DFT results

DFT-r2SCAN run on amorphous In-Zn oxide (In:Zn = 1:3), Zn atom (with a share of the trapped electrons; neighbours O at 1.88, 1.91 and 1.94 Å; nearest metal Zn at 2.80 Å; 2.42 Å from the defect) at an O vacancy (charge 0; the missing O was bonded to 2 In and 2 Zn; nearest metals Zn at 1.8 Å, In at 2.2 Å, In at 2.2 Å, Zn at 2.4 Å and Zn at 3.1 Å) (remark: not checked against measurements; a learned potential made the glass; it may ionize in a larger cell; with the core hole its sign may differ) finished: Zn 1s binding energy shift in the initial-state approximation, relative to the Zn mean in the pristine film = 0.93 eV, defect-induced initial-state shift in the Zn 1s binding energy of the same atom = 0.68 eV
DFT-r2SCAN run on amorphous GaZnO_x (Ga/Zn = 1/2), Zn atom (bonded to 4 O; 3.38 Å from the defect) at interstitial H (charge -1; as H on metal; nearest metals Ga at 1.6 Å, Zn at 2.9 Å, Zn at 3.1 Å, Ga at 3.2 Å and Zn at 3.4 Å) (remark: not checked against measurements; a learned potential made the glass; usually not the lowest form at this charge; without the cell's charged background, about 0.2 eV higher per unit of positive charge; with the core hole its sign may differ) finished: Zn 1s binding energy shift in the initial-state approximation, relative to the Zn mean in the pristine film = -0.32 eV, defect-induced initial-state shift in the Zn 1s binding energy of the same atom = 0.03 eV
DFT-r2SCAN run on amorphous In-Ga-Zn oxide (In:Ga:Zn = 3:1:2), Zn atom (bonded to 3 O and 1 H; to 4 O without the defect; 1.87 Å from the defect) at an O vacancy with one H 2.8 Å away (charge -1; as H on metal; the missing O was bonded to 2 In, 1 Ga and 1 Zn; the metals nearest to the vacant site are In at 1.5 Å, In at 2.1 Å, Zn at 2.2 Å, Ga at 2.2 Å and Ga at 3.4 Å) (remark: not checked against measurements; a learned potential made the glass; metals trap two of the electrons, and in HSE06 such forms are almost never as stable as charge +1; without the cell's charged background, about 0.2 eV higher per unit of positive charge; with the core hole its sign may differ) finished: Zn 1s binding energy shift in the initial-state approximation, relative to the Zn mean in the pristine film = 1.01 eV, defect-induced initial-state shift in the Zn 1s binding energy of the same atom = 0.59 eV
DFT-r2SCAN run on amorphous In-Zn oxide (In:Zn = 1:1), Zn atom (bonded to 4 O; 3.80 Å from the defect) at interstitial H (charge -1; as a hydroxyl; nearest metals Zn at 2.5 Å, Zn at 2.6 Å, Zn at 2.7 Å, In at 2.9 Å and Zn at 3.2 Å) (remark: not checked against measurements; a learned potential made the glass; it may ionize in a larger cell; metals trap two of the electrons, and in HSE06 such forms are almost never as stable as charge +1; without the cell's charged background, about 0.2 eV higher per unit of positive charge; with the core hole its sign may differ) finished: Zn 1s binding energy shift in the initial-state approximation, relative to the Zn mean in the pristine film = 0.36 eV, defect-induced initial-state shift in the Zn 1s binding energy of the same atom = 0.01 eV
DFT-r2SCAN run on amorphous In-Ga-Zn oxide (In:Ga:Zn = 2:3:1), Zn atom (bonded to 4 O; 3.28 Å from the defect) at an O vacancy holding one H (charge +1; as H on metal; the missing O was bonded to 2 Ga and 1 Zn; nearest metals Ga at 1.7 Å, Ga at 1.7 Å, Zn at 2.6 Å, Ga at 3.5 Å and Zn at 3.5 Å) (remark: not checked against measurements; a learned potential made the glass; includes a lasting rearrangement of the glass; without the cell's charged background, about 0.2 eV higher per unit of positive charge; with the core hole its sign may differ) finished: Zn 1s binding energy shift in the initial-state approximation, relative to the Zn mean in the pristine film = 0.22 eV, defect-induced initial-state shift in the Zn 1s binding energy of the same atom = 0.14 eV
DFT-r2SCAN run on amorphous In-Ga-Zn oxide (In:Ga:Zn = 1:3:6), Zn atom (bonded to 4 O; 3.52 Å from the defect) at an O vacancy holding one H (charge +1; as H on metal; the missing O was bonded to 1 Ga and 3 Zn; nearest metals Zn at 1.7 Å, Zn at 2.1 Å, Ga at 2.7 Å, Zn at 2.7 Å and Ga at 3.5 Å) (remark: not checked against measurements; a learned potential made the glass; without the cell's charged background, about 0.2 eV higher per unit of positive charge; with the core hole its sign may differ) finished: Zn 1s binding energy shift in the initial-state approximation, relative to the Zn mean in the pristine film = 0.01 eV, defect-induced initial-state shift in the Zn 1s binding energy of the same atom = 0.01 eV
DFT-r2SCAN run on a-InGaZnO (In:Ga:Zn = 1:1:2), Zn atom (neighbours O at 1.90, 1.99, 2.04 and 2.04 Å; nearest metal Ga at 2.62 Å; 2.44 Å from the defect) at interstitial H (charge +1; as a hydroxyl; nearest metals Zn at 2.4 Å, Zn at 2.6 Å, Zn at 2.8 Å, Ga at 2.9 Å and In at 3.0 Å) (remark: not checked against measurements; a learned potential made the glass; includes a lasting rearrangement of the glass; without the cell's charged background, about 0.2 eV higher per unit of positive charge; with the core hole its sign may differ) finished: Zn 1s binding energy shift in the initial-state approximation, relative to the Zn mean in the pristine film = 0.43 eV, defect-induced initial-state shift in the Zn 1s binding energy of the same atom = 0.50 eV
DFT-r2SCAN run on amorphous InZnO_x (In/Zn = 1/2), Zn atom (bonded to 5 O; to 4 O without the defect; 2.72 Å from the defect) at interstitial H (charge -1; as a hydroxyl; nearest metals Zn at 2.5 Å, Zn at 2.7 Å, In at 2.8 Å, Zn at 2.8 Å and In at 3.1 Å) (remark: not checked against measurements; a learned potential made the glass; it may ionize in a larger cell; metals trap two of the electrons, and in HSE06 such forms are almost never as stable as charge +1; includes a lasting rearrangement of the glass; without the cell's charged background, about 0.2 eV higher per unit of positive charge; with the core hole its sign may differ) finished: Zn 1s binding energy shift in the initial-state approximation, relative to the Zn mean in the pristine film = -0.24 eV, defect-induced initial-state shift in the Zn 1s binding energy of the same atom = -0.01 eV
DFT-r2SCAN run on amorphous Ga-Zn oxide (Ga:Zn = 2:1), Zn atom (bonded to 4 O; 3.76 Å from the defect) at interstitial H (charge +1; as a hydroxyl; nearest metals Ga at 2.3 Å, Zn at 2.6 Å, Zn at 2.6 Å, Ga at 3.1 Å and Zn at 3.1 Å) (remark: not checked against measurements; a learned potential made the glass; without the cell's charged background, about 0.2 eV higher per unit of positive charge; with the core hole its sign may differ) finished: Zn 1s binding energy shift in the initial-state approximation, relative to the Zn mean in the pristine film = -0.05 eV, defect-induced initial-state shift in the Zn 1s binding energy of the same atom = 0.02 eV
DFT-r2SCAN run on a-InGaZnO (In:Ga:Zn = 4:1:1), Zn atom (neighbours O at 1.97, 2.09, 2.12 and 2.21 Å; H at 1.64 Å; nearest metal In at 2.79 Å; 1.64 Å from the defect) at interstitial H (charge -1; as H on metal; nearest metals Zn at 1.6 Å, In at 1.9 Å, Ga at 2.8 Å, In at 2.9 Å and Ga at 3.0 Å) (remark: not checked against measurements; a learned potential made the glass; usually not the lowest form at this charge; includes a lasting rearrangement of the glass; without the cell's charged background, about 0.2 eV higher per unit of positive charge; with the core hole its sign may differ) finished: Zn 1s binding energy shift in the initial-state approximation, relative to the Zn mean in the pristine film = 0.60 eV, defect-induced initial-state shift in the Zn 1s binding energy of the same atom = 0.31 eV
DFT-r2SCAN run on amorphous In-Zn oxide (In:Zn = 1:5), Zn atom (with a share of the trapped electrons; neighbours O at 1.97, 2.00 and 2.07 Å; nearest metal Zn at 2.51 Å; 1.81 Å from the defect) at an O vacancy (charge 0; the missing O was bonded to 4 Zn; nearest metals Zn at 1.6 Å, Zn at 1.8 Å, Zn at 1.8 Å, Zn at 2.2 Å and Zn at 2.7 Å) (remark: not checked against measurements; a learned potential made the glass; it may ionize in a larger cell; with the core hole its sign may differ) finished: Zn 1s binding energy shift in the initial-state approximation, relative to the Zn mean in the pristine film = 0.63 eV, defect-induced initial-state shift in the Zn 1s binding energy of the same atom = 0.79 eV
DFT-r2SCAN run on amorphous In-Ga-Zn oxide (In:Ga:Zn = 2:1:3), Zn atom (bonded to 4 O; 3.93 Å from the defect) at an O vacancy (charge +2; the missing O was bonded to 2 In and 2 Zn; nearest metals Zn at 2.1 Å, In at 2.3 Å, In at 2.3 Å, Zn at 2.4 Å and Zn at 3.5 Å) (remark: not checked against measurements; a learned potential made the glass; without the cell's charged background, about 0.2 eV higher per unit of positive charge; with the core hole its sign may differ) finished: Zn 1s binding energy shift in the initial-state approximation, relative to the Zn mean in the pristine film = -0.14 eV, defect-induced initial-state shift in the Zn 1s binding energy of the same atom = -0.12 eV
DFT-r2SCAN run on amorphous In-Ga-Zn oxide (In:Ga:Zn = 5:1:3), Zn atom (bonded to 4 O; 3.54 Å from the defect) at an O vacancy holding one H (charge +1; as H on metal; the missing O was bonded to 2 In and 2 Zn; nearest metals Zn at 1.9 Å, Zn at 2.0 Å, In at 2.2 Å, In at 2.4 Å and Ga at 3.3 Å) (remark: not checked against measurements; a learned potential made the glass; without the cell's charged background, about 0.2 eV higher per unit of positive charge; with the core hole its sign may differ) finished: Zn 1s binding energy shift in the initial-state approximation, relative to the Zn mean in the pristine film = -0.34 eV, defect-induced initial-state shift in the Zn 1s binding energy of the same atom = -0.06 eV
DFT-r2SCAN run on amorphous InZnO_x (In/Zn = 2/1), Zn atom (bonded to 4 O; 3.99 Å from the defect) at an O vacancy holding one H (charge -1; as H on metal; the missing O was bonded to 4 In; nearest metals In at 2.0 Å, In at 2.2 Å, In at 2.3 Å, In at 2.6 Å and Zn at 3.5 Å) (remark: not checked against measurements; a learned potential made the glass; it may ionize in a larger cell; metals trap two of the electrons, and in HSE06 such forms are almost never as stable as charge +1; without the cell's charged background, about 0.2 eV higher per unit of positive charge; with the core hole its sign may differ) finished: Zn 1s binding energy shift in the initial-state approximation, relative to the Zn mean in the pristine film = 0.22 eV, defect-induced initial-state shift in the Zn 1s binding energy of the same atom = 0.02 eV
DFT-r2SCAN run on amorphous GaZnO_x (Ga/Zn = 1/5), Zn atom (bonded to 4 O; 3.35 Å from the defect) at an O vacancy holding two H (charge 0; as two H on metals; the missing O was bonded to 2 Ga and 1 Zn; nearest metals Ga at 1.8 Å, Zn at 2.0 Å, Ga at 2.8 Å, Zn at 3.2 Å and Zn at 3.3 Å) (remark: not checked against measurements; a learned potential made the glass; includes a lasting rearrangement of the glass; with the core hole its sign may differ) finished: Zn 1s binding energy shift in the initial-state approximation, relative to the Zn mean in the pristine film = -0.08 eV, defect-induced initial-state shift in the Zn 1s binding energy of the same atom = -0.08 eV
DFT-r2SCAN run on a-InGaZnO (In:Ga:Zn = 10:1:1), Zn atom (bonded to 4 O; to 5 O without the defect; 2.50 Å from the defect) at an O vacancy with one H 2.5 Å away (charge -1; as H on metal; the missing O was bonded to 2 In and 1 Ga; the metals nearest to the vacant site are In at 1.4 Å, Ga at 1.6 Å, In at 2.2 Å, In at 3.2 Å and In at 3.5 Å) (remark: not checked against measurements; a learned potential made the glass; metals trap two of the electrons, and in HSE06 such forms are almost never as stable as charge +1; without the cell's charged background, about 0.2 eV higher per unit of positive charge; with the core hole its sign may differ) finished: Zn 1s binding energy shift in the initial-state approximation, relative to the Zn mean in the pristine film = 0.45 eV, defect-induced initial-state shift in the Zn 1s binding energy of the same atom = 0.32 eV